Calculated properties

SnAu₇Sr₂ in P-4m2 by r²SCAN -> mean Sr Bader volume 19.0 Å³, mean Au Bader volume 24.5 Å³, mean Sn Bader volume 22.0 Å³
Cd₄MgLi₁₅ in P4/mmm by r²SCAN -> electric field gradient (EFG) V_zz at magnesium nuclei 0.17 ×10²¹ V/m², EFG asymmetry (Mg) 0.00, absolute value of the nuclear quadrupole coupling constant of magnesium 0.798 MHz, highest nuclear quadrupole resonance frequency of magnesium 0.239 MHz
Pu₃CaBa₄O₁₂ in C2/m by r2SCAN+U -> ΔH_f -3.26 eV per atom
Cr₄Mn₅O₁₂ in P-1 by r2SCAN+U shifted to the HSE06 gap -> calculated onset–gap separation (E_onset − E_gap) 0.30 eV, photon energy hν at the 10 per micron onset of direct absorption 5.02 eV, 589 nm absorption coefficient due to k-conserving transitions 0.00 per μm, photovoltaic efficiency limit of a 0.5 μm film from direct optical transitions 10.2 %